Calculations on the reaction CoCp2 → C10H9Co* + H* (by C-H scission; CoCp2 = bis(cyclopentadienyl)cobalt) at a full inhibitor layer of acetylacetone (enol) (bound by Hacac → C5H7O2* + ½ H2; 2.5 per nm²) on Ru(0001) (clean surface) (1.57 nm² cell) with r2SCAN+rVV10 (remark: not checked against measurements; an unconfirmed saddle; the inhibitors move aside, over an unknown barrier) yield a transition-state level, with the zero of energy at the separated reactants of -0.03 eV, an energy barrier with respect to the adsorbed state of 0.86 eV and a transition-state energy difference between the inhibited and uninhibited surfaces (inhibited − uninhibited, each at its best site) of 1.58 eV.

With HSE06-D3(BJ)//r2SCAN+rVV10, we obtain for the reaction O-H* + Hf(NMe2)4 → O-Hf(NMe2)3* + HNMe2 (Hf(NMe2)4 = tetrakis(dimethylamido)hafnium) at a full inhibitor layer of butyltrihydroxysilane (bound by Si(nBu)(OH)3 + OH* → SiC4H11O3* + H2O; 4.2 per nm²) on amorphous HfO2 with 6.7 OH per nm² (1.19 nm² cell) (remark: not checked against measurements; from a constrained structure, not a true saddle; one patch of a glass that a learned potential made; other bonds change too; the reference layer relaxed to a lower form) a transition-state level, with the zero of energy at the separated reactants of 5.23 eV, an energy barrier with respect to the adsorbed state of 5.97 eV and a transition-state energy difference between the inhibited and uninhibited surfaces (inhibited − uninhibited, each at its best site) of 7.29 eV.

With r2SCAN+rVV10, we obtain for the reaction O-H* + HfCp(NMe2)3 → O-Hf(C5H5)(NMe2)2* + HNMe2 (HfCp(NMe2)3 = (cyclopentadienyl)tris(dimethylamido)hafnium) on La2O3(0001) (hexagonal, hydroxylated, 10.0 OH/nm²) (1.20 nm² cell) (remark: this method missed its lab check on barriers; the slab has a lower form; the surface has many forms, and lower ones may exist) a transition-state level, with the zero of energy at the separated reactants of -1.10 eV.

With optB88-vdW//r2SCAN+rVV10, we obtain for the reaction [C7H6O]* + Ru(tmm)(CO)3 → [C7H6O]Ru(tmm)(CO)2* + CO (Ru(tmm)(CO)3 = tricarbonyl(trimethylenemethane)ruthenium) at a full inhibitor layer of benzaldehyde (bound by benzaldehyde → benzaldehyde*; 2.2 per nm²) on clean TiN(100) (1.78 nm² cell) (remark: not checked against measurements; a higher saddle may lie on the way; an unconfirmed saddle; other bonds change too) a transition-state level, with the zero of energy at the separated reactants of 0.93 eV and an energy barrier with respect to the adsorbed state of 1.53 eV.

With HSE06-D3(BJ)//r2SCAN+rVV10, we obtain for the reaction O-H* + RuO4 → O-RuO3(OH)* at a full inhibitor layer of (dimethylamino)dimethyl(octyl)silane (bound by SiMe2(nOct)(NMe2) + H* → SiC10H23* + C2H7N; 2.8 per nm²), less one molecule per cell, on non-crystalline SiO2 with 4.1 surface OH groups per square nanometer (1.45 nm² cell) (remark: not checked against measurements; an unconfirmed saddle; one patch of a glass that a learned potential made; the reference layer relaxed to a lower form; the slab has a lower form) a transition-state level, with the zero of energy at the separated reactants of 0.98 eV, an energy barrier with respect to the adsorbed state of 1.47 eV and a transition-state energy difference between the inhibited and uninhibited surfaces (inhibited − uninhibited, each at its best site) of 0.17 eV.

With optB88-vdW//r2SCAN+rVV10, we obtain for the reaction [C2H3O2]* + CoCp(CO)2 → [C2H3O2]Co(C5H5)(CO)* + CO (CoCp(CO)2 = dicarbonyl(cyclopentadienyl)cobalt) at a full inhibitor layer of acetic acid (bound by AcOH → C2H3O2* + ½ H2; 6.7 per nm²) on Cu(111) (clean surface) (1.48 nm² cell) (remark: not checked against measurements; its electronic state is in doubt) a transition-state level, with the zero of energy at the separated reactants of 1.15 eV and an energy barrier with respect to the adsorbed state of 1.72 eV.

With rev-vdW-DF2//r2SCAN+rVV10, we obtain for the reaction [C4H9S]* + LaCp3 → C5H5* + [C4H9S]La(C5H5)2 (LaCp3 = tris(cyclopentadienyl)lanthanum) at a full inhibitor layer of butanethiol (bound by BuSH → C4H9S* + ½ H2; 6.1 per nm²), less one molecule per cell, on W(110) (clean surface) (1.48 nm² cell) (remark: not checked against measurements; from a constrained structure, not a true saddle; the reference layer relaxed to a lower form) a transition-state level, with the zero of energy at the separated reactants of 4.18 eV and an energy barrier with respect to the adsorbed state of 4.88 eV.

Calculations on the reaction Zr(NMe2)4 → Zr(NMe2)4* (between the inhibitors; Zr(NMe2)4 = tetrakis(dimethylamido)zirconium) at a full inhibitor layer of butanethiol (bound by BuSH + OH* → C4H9S* + H2O; 3.0 per nm²), less one molecule per cell, on hydroxylated monoclinic ZrO2(-111), with 4.5 bridging OH per nm² (1.33 nm² cell) with rev-vdW-DF2//r2SCAN+rVV10 (remark: not checked against measurements; a lower path may exist; the top may be a constrained point on the way into the layer) yield a transition-state level, with the zero of energy at the separated reactants of -0.56 eV and an energy barrier with respect to the adsorbed state of 0.60 eV.

Calculations on the reaction O-H* + MoO2(acac)2 → O-MoO2(acac)* + Hacac (MoO2(acac)2 = bis(acetylacetonato)dioxomolybdenum) at a full inhibitor layer of acetic acid (bound by AcOH + OH* → C2H3O2* + H2O; 5.4 per nm²), less one molecule per cell, on non-crystalline Al2O3 with 7.2 surface OH groups per square nanometer (1.11 nm² cell) with rev-vdW-DF2//r2SCAN+rVV10 (remark: not checked against measurements; one patch of a glass that a learned potential made; the inhibitors move aside, over an unknown barrier; the reference layer relaxed to a lower form; the slab has a lower form) yield a transition-state level, with the zero of energy at the separated reactants of 1.60 eV, an energy barrier with respect to the adsorbed state of 2.48 eV, a ΔE_r for forming the adsorbed products from the non-interacting reactants of 1.50 eV and an E(separated products) − E(separated reactants) of 0.11 eV.

With rev-vdW-DF2//r2SCAN+rVV10, we obtain for the reaction InCp → C5H4In* + H* (by C-H scission; InCp = (cyclopentadienyl)indium) at a full inhibitor layer of (dimethylamino)trimethylsilane (bound by SiMe3(NMe2) → SiC5H14N* + ½ H2; 2.0 per nm²) on Mo(110) (clean surface) (1.54 nm² cell) (remark: not checked against measurements; a higher saddle may lie on the way; the inhibitors move aside, over an unknown barrier; the top may be a constrained point on the way into the layer) a transition-state level, with the zero of energy at the separated reactants of 0.10 eV and a transition-state energy difference between the inhibited and uninhibited surfaces (inhibited − uninhibited, each at its best site) of 2.10 eV.

Calculations on the reaction C6H9* + H2 → hexyne + H* at a full inhibitor layer of 3-hexyne (bound by hexyne → C6H9* + ½ H2; 3.4 per nm²) on bare Co(0001) (1.47 nm² cell) with rev-vdW-DF2//r2SCAN+rVV10 (remark: r2SCAN+rVV10 missed its lab check on layers' densities and losses; a higher saddle may lie on the way; a lower path may exist) yield a transition-state level, with the zero of energy at the separated reactants of -0.29 eV and a largest barrier from any local minimum along the path of 0.26 eV.

Calculations on the reaction Hf(NMe2)4 → Hf(NMe2)3* + NMe2* (Hf(NMe2)4 = tetrakis(dimethylamido)hafnium) at a full inhibitor layer of butanethiol (bound by BuSH → C4H9S* + ½ H2; 7.0 per nm²) on bare Rh(111) (0.99 nm² cell) with optB88-vdW//r2SCAN+rVV10 (remark: not checked against measurements; a structure isn't fully relaxed; a surface atom is drawn up, over an unknown barrier; its electronic state is in doubt; r2SCAN+rVV10's magnetism here may be an artefact; the top may be a constrained point on the way into the layer) yield a transition-state level, with the zero of energy at the separated reactants of 4.34 eV and a transition-state energy difference between the inhibited and uninhibited surfaces (inhibited − uninhibited, each at its best site) of 6.89 eV.

With rev-vdW-DF2//r2SCAN+rVV10, we obtain for the reaction MoO2Br2 → MoO2Br* + Br* on disordered RuO2 layer on Ru(0001), with 3.8 OH per nm² (a model of ruthenium's native oxide) (1.57 nm² cell) (remark: r2SCAN+rVV10 missed its lab check on barriers; its electronic state is in doubt; one patch of a glass that a learned potential made; the saddle may be that of another motion) a transition-state level, with the zero of energy at the separated reactants of -0.72 eV.

Calculations on the reaction Mo(PhEt)2 → Mo(PhEt)* + PhEt (Mo(PhEt)2 = bis(ethylbenzene)molybdenum) on 4H-SiC(0001), with one OH on each top Si atom (0.98 nm² cell) with r2SCAN+rVV10 (remark: this method missed its lab check on barriers; a lower path may exist; crowded by its periodic images; on the hexagonally stacked one of this polytype's two terraces; the path was followed in a higher electronic state; the saddle covers only part of the step; the saddle may be that of another motion) yield a transition-state level, with the zero of energy at the separated reactants of 1.41 eV.

Calculations on the reaction Ru(PhEt)* + H2 → Ru(H2)* + PhEt (with the co-reactant's H-H bond parted) on amorphous Si3N4 with 4.3 NH2 and 4.3 NH per nm², carrying the product of Ru(PhEt)(Et-chd) → Ru(PhEt)* + Et-chd (1.16 nm² cell) with rev-vdW-DF2//r2SCAN+rVV10 (remark: not checked against measurements; a lower path may exist; from a constrained structure, not a true saddle; its edge-sharing tetrahedra may be unusually reactive; one patch of a glass that a learned potential made; the precursor's own reaction is doubtful; the reference surface relaxed to a lower form; the slab has a lower form; the surface rearranged as it relaxed) yield a transition-state level, with the zero of energy at the separated reactants of 0.66 eV.

With rev-vdW-DF2//r2SCAN+rVV10, we obtain for the reaction [C4H9S]* + MoO2Cl2 → Cl* + [C4H9S]MoO2Cl at a full inhibitor layer of butanethiol (bound by BuSH → C4H9S* + ½ H2; 5.7 per nm²) on Ir(111) (clean surface) (1.59 nm² cell) (remark: not checked against measurements; from a constrained structure, not a true saddle; the top may be a constrained point on the way into the layer) a transition-state level, with the zero of energy at the separated reactants of 2.00 eV.